Computed values

LiIn2CrBr6 (P21/c) was studied in r²SCAN+U+rVV10, where its Br 4p-band center vs. VBM (occupied states) equals -2.68 eV.
Within DFT (r2SCAN), SrAc2H4S2 (I4/mmm) is found to have a S 3p-band center vs. VBM (occupied states) of -1.94 eV.
K2SnAs2S6 (P-3) was studied in r²SCAN+rVV10, where its As 4s-band center vs. VBM (occupied states) equals -10.26 eV, its 4p orbital population per As atom (occupied states) equals 2.8, its 3p orbital population per S atom (occupied states) equals 4.6 and its S 3p-band center vs. VBM (occupied states) equals -2.11 eV.
Cu2CdGeTeSe3 (Cm) was studied in r²SCAN+rVV10, where its Se 4p-band center vs. VBM (occupied states) equals -3.78 eV.
Within r²SCAN+rVV10, K3SiTe3 (C2/m) is found to have a Te 5p-band center vs. VBM (occupied states) of -1.36 eV.
Within r²SCAN+rVV10, MgCdInCl5 (C2/c) is found to have a Cl 3p-band center vs. VBM (occupied states) of -2.77 eV.
Within r²SCAN+rVV10, La5AuSe8 (I-4) is found to have a Se 4p-band center vs. VBM (occupied states) of -2.66 eV.
PbMgMnBr6 (P-31c) was studied in r²SCAN+U+rVV10, where its Br 4p-band center vs. VBM (occupied states) equals -1.97 eV.
KAcSn2Cl8 (P-1) was studied in r²SCAN+rVV10, where its Sn 5s-band center vs. VBM (occupied states) equals -4.06 eV, its 5p orbital population per Sn atom (occupied states) equals 1.4, its 3p orbital population per Cl atom (occupied states) equals 5.5 and its Cl 3p-band center vs. VBM (occupied states) equals -2.06 eV.
Within r²SCAN+rVV10, KCeSe2 (R-3m) is found to have a Se 4p-band center vs. VBM (occupied states) of -2.65 eV.
Within r²SCAN+rVV10, Hg3In2S6 (R3) is found to have a S 3p-band center vs. VBM (occupied states) of -2.45 eV.
In3BrCl5 (Cmmm) was studied in r²SCAN+rVV10, where its Cl 3p-band center vs. VBM (occupied states) equals -2.90 eV.
Within r²SCAN+rVV10, Cs2YbIBrCl2 (I4mm) is found to have an I 5p-band center vs. VBM (occupied states) of -4.28 eV, a 4p orbital population per Br atom (occupied states) of 5.6, a Br 4p-band center vs. VBM (occupied states) of -4.78 eV, a 3p orbital population per Cl atom (occupied states) of 5.5 and a Cl 3p-band center vs. VBM (occupied states) of -6.06 eV.
Within r²SCAN+rVV10, Tl2OsBr6 (I4/mmm) is found to have a Br 4p-band center vs. VBM (occupied states) of -2.94 eV.
Cs2KYCl6 (P21/c) was studied in r²SCAN+rVV10, where its Cl 3p-band center vs. VBM (occupied states) equals -0.77 eV.
Within r²SCAN+rVV10, CrSnSe3 (R-3) is found to have a Se 4p-band center vs. VBM (occupied states) of -2.90 eV.
NaHgInCl6 (P-31c) was studied in r²SCAN+rVV10, where its Cl 3p-band center vs. VBM (occupied states) equals -1.48 eV.
BaCu2SiSeS3 (P1) was studied in DFT (r2SCAN), where its Se 4p-band center vs. VBM (occupied states) equals -3.00 eV, its 3p orbital population per S atom (occupied states) equals 4.9 and its S 3p-band center vs. VBM (occupied states) equals -3.70 eV.
Within r²SCAN+rVV10, Tl3Pr3HfS8 (R-3m) is found to have a S 3p-band center vs. VBM (occupied states) of -2.45 eV.
KAsSeS (Cc) was studied in r²SCAN+rVV10, where its Se 4p-band center vs. VBM (occupied states) equals -2.09 eV, its 3p orbital population per S atom (occupied states) equals 4.8 and its S 3p-band center vs. VBM (occupied states) equals -1.62 eV.
Ra2Cu2NpSe5 (C2/m) was studied in r²SCAN+rVV10, where its Se 4p-band center vs. VBM (occupied states) equals -2.73 eV.
Within r²SCAN+rVV10, CaYCuTe3 (P21/m) is found to have a Te 5p-band center vs. VBM (occupied states) of -2.74 eV.
CsAcMnS4 (P21/m) was studied in r²SCAN+rVV10, where its Ac 5f-band center vs. VBM (occupied states) equals -2.39 eV, its 3p orbital population per S atom (occupied states) equals 4.7 and its S 3p-band center vs. VBM (occupied states) equals -2.45 eV.
Cs3Tl3CdBr8 (R-3m) was studied in r²SCAN+rVV10, where its Cd 4d-band center vs. VBM (occupied states) equals -7.26 eV, its 4p orbital population per Br atom (occupied states) equals 5.6 and its Br 4p-band center vs. VBM (occupied states) equals -1.36 eV.